Computed values

formula, symmetry, theory, result, observed
triclinic MgNi2Fe3SbP6O24, "P1, No. 1", r2SCAN+U shifted to the HSE06 gap, static refractive index n(0) 1.74; high-frequency dielectric constant 3.03; refractive index at 589 nm 1.77; double refraction at long wavelengths 0.022; birefringence at 589 nm 0.017; direct-transition absorption onset at α = 1 × 10⁴ cm⁻¹ 1.73 eV, -
orthorhombic Mo3LiCsO10, "Pnma, No. 62", r2SCAN shifted to the HSE06 gap, static refractive index n(0) 2.02; high-frequency dielectric constant 4.07; refractive index at 589 nm 2.08; double refraction at long wavelengths 0.023; birefringence at 589 nm 0.013; Abbe value 23, -
orthorhombic CoEr2BaO5, "Pnma, No. 62", r2SCAN+U shifted to the HSE06 gap, static refractive index n(0) 2.01; high-frequency dielectric constant 4.06; refractive index at 589 nm 2.05; double refraction at long wavelengths 0.034; birefringence at 589 nm 0.039; Abbe value 36, -
orthorhombic RbPO2F2 (rubidium difluorophosphate), "Pnma, No. 62", r2SCAN shifted to the HSE06 gap, static refractive index n(0) 1.45; high-frequency dielectric constant 2.11; refractive index at 589 nm 1.46; double refraction at long wavelengths 0.049; birefringence at 589 nm 0.051; Abbe value 93, -
CaBeB14, Imma, r2SCAN shifted to the HSE06 gap, static refractive index n(0) 2.94; high-frequency dielectric constant 8.65; refractive index at 589 nm 3.12; double refraction at long wavelengths 0.059; birefringence at 589 nm 0.074; direct-transition absorption onset at α = 1 × 10⁴ cm⁻¹ 2.77 eV, -
orthorhombic CrBaRbO4, "Pnma, No. 62", r2SCAN+U shifted to the HSE06 gap, static refractive index n(0) 1.87; high-frequency dielectric constant 3.49; refractive index at 589 nm 1.94; double refraction at long wavelengths 0.014; birefringence at 589 nm 0.040; direct-transition absorption onset at α = 1 × 10⁴ cm⁻¹ 2.38 eV, -
Li2Mo3S4, P1, r2SCAN shifted to the HSE06 gap, static refractive index n(0) 3.32; high-frequency dielectric constant 11.0; refractive index at 589 nm 3.91; double refraction at long wavelengths 0.068; birefringence at 589 nm 0.144; direct-transition absorption onset at α = 1 × 10⁴ cm⁻¹ 2.29 eV, -
rhombohedral TaNb3P6O24, "R3, No. 146", r2SCAN shifted to the HSE06 gap, static refractive index n(0) 2.43; high-frequency dielectric constant 5.89; refractive index at 589 nm 1.51; double refraction at long wavelengths 0.577; birefringence at 589 nm 0.464; direct-transition absorption onset at α = 1 × 10⁴ cm⁻¹ 0.78 eV, -
triclinic TeSe, "P1, No. 1", r2SCAN+rVV10 shifted to the HSE06 gap, static refractive index n(0) 4.14; high-frequency dielectric constant 17.1; refractive index at 589 nm 5.21; double refraction at long wavelengths 0.852; birefringence at 589 nm 1.625; direct-transition absorption onset at α = 1 × 10⁴ cm⁻¹ 1.12 eV, "TeSe (phase not stated): refractive index 2.8 (film, at 550 nm)"
tetragonal Ba5Sb2O2, "P4/mmm, No. 123", r2SCAN+rVV10 shifted to the HSE06 gap, static refractive index n(0) 2.73; high-frequency dielectric constant 7.43; refractive index at 589 nm 2.92; double refraction at long wavelengths 0.152; birefringence at 589 nm 0.100; direct-transition absorption onset at α = 1 × 10⁴ cm⁻¹ 1.10 eV, -
Ba4CaZr5O15, P4/mmm, r2SCAN shifted to the HSE06 gap, static refractive index n(0) 2.02; high-frequency dielectric constant 4.09; refractive index at 589 nm 2.06; double refraction at long wavelengths 0.001; birefringence at 589 nm 0.001; Abbe value 36, -
CsAcMnTe3, P21/m, r2SCAN+rVV10 shifted to the HSE06 gap, static refractive index n(0) 2.33; high-frequency dielectric constant 5.41; refractive index at 589 nm 2.55; double refraction at long wavelengths 0.143; birefringence at 589 nm 0.233; direct-transition absorption onset at α = 1 × 10⁴ cm⁻¹ 2.73 eV, -
monoclinic C10H18MnN4O10, "C2/m, No. 12", r2SCAN+U+rVV10 shifted to the HSE06 gap, static refractive index n(0) 1.68; high-frequency dielectric constant 2.82; refractive index at 589 nm 1.71; double refraction at long wavelengths 0.300; birefringence at 589 nm 0.328; direct-transition absorption onset at α = 1 × 10⁴ cm⁻¹ 4.90 eV, -
monoclinic VCe2Cs2Se6, "C2/m, No. 12", r2SCAN+rVV10 shifted to the HSE06 gap, static refractive index n(0) 3.61; high-frequency dielectric constant 13.0; refractive index at 589 nm 2.79; double refraction at long wavelengths 1.620; birefringence at 589 nm 0.205; direct-transition absorption onset at α = 1 × 10⁴ cm⁻¹ 0.20 eV, -
rhombohedral Cr3CoMg2S8, "R-3m, No. 166", r2SCAN shifted to the HSE06 gap, static refractive index n(0) 2.66; high-frequency dielectric constant 7.06; refractive index at 589 nm 2.93; double refraction at long wavelengths 0.064; birefringence at 589 nm 0.110; direct-transition absorption onset at α = 1 × 10⁴ cm⁻¹ 2.39 eV, -
Rb3OF, C2/c, r2SCAN+rVV10 shifted to the HSE06 gap, static refractive index n(0) 1.69; high-frequency dielectric constant 2.86; refractive index at 589 nm 1.91; double refraction at long wavelengths 0.098; birefringence at 589 nm 0.303; direct-transition absorption onset at α = 1 × 10⁴ cm⁻¹ 1.75 eV, -
rhombohedral PbPdB2O6, "R-3, No. 148", r2SCAN shifted to the HSE06 gap, static refractive index n(0) 2.43; high-frequency dielectric constant 5.88; refractive index at 589 nm 2.69; double refraction at long wavelengths 0.175; birefringence at 589 nm 0.188; Abbe value 5.2, -
rhombohedral UInPb2S6, "R3, No. 146", r2SCAN+rVV10 shifted to the HSE06 gap, static refractive index n(0) 2.82; high-frequency dielectric constant 7.95; refractive index at 589 nm 3.19; double refraction at long wavelengths 0.106; birefringence at 589 nm 0.147; direct-transition absorption onset at α = 1 × 10⁴ cm⁻¹ 2.31 eV, -
scheelite-type europium(II) tungstate, -, r2SCAN shifted to the HSE06 gap, static refractive index n(0) 2.44; high-frequency dielectric constant 5.96; refractive index at 589 nm 2.16; double refraction at long wavelengths 0.111; birefringence at 589 nm 0.526; direct-transition absorption onset at α = 1 × 10⁴ cm⁻¹ 1.74 eV, electronic permittivity 3.24 (scheelite type)
tetragonal AlCdBO4, "I-4, No. 82", r2SCAN shifted to the HSE06 gap, static refractive index n(0) 1.71; high-frequency dielectric constant 2.91; refractive index at 589 nm 1.73; double refraction at long wavelengths 0.010; birefringence at 589 nm 0.010; Abbe value 54, -
orthorhombic (SF3)(BF4) (trifluorosulfonium tetrafluoroborate), "Pnma, No. 62", r2SCAN+rVV10 shifted to the HSE06 gap, static refractive index n(0) 1.45; high-frequency dielectric constant 2.09; refractive index at 589 nm 1.45; double refraction at long wavelengths 0.062; birefringence at 589 nm 0.066; Abbe value 71, -
orthorhombic C5H5CuN3O5, "Pnma, No. 62", r2SCAN+rVV10 shifted to the HSE06 gap, static refractive index n(0) 1.72; high-frequency dielectric constant 2.98; refractive index at 589 nm 1.76; double refraction at long wavelengths 0.163; birefringence at 589 nm 0.172; Abbe value 27, -
Gd2O3, R-3c, r2SCAN shifted to the HSE06 gap, static refractive index n(0) 1.99; high-frequency dielectric constant 3.94; refractive index at 589 nm 2.02; double refraction at long wavelengths 0.042; birefringence at 589 nm 0.044; Abbe value 40, "Gd2O3 (Ia-3): refractive index 1.96, electronic permittivity 4.41 (square of refractive index)"
C18H18N4O10S2, P-1, r2SCAN+rVV10 shifted to the HSE06 gap, static refractive index n(0) 1.79; high-frequency dielectric constant 3.20; refractive index at 589 nm 1.85; double refraction at long wavelengths 0.314; birefringence at 589 nm 0.375; Abbe value 18, -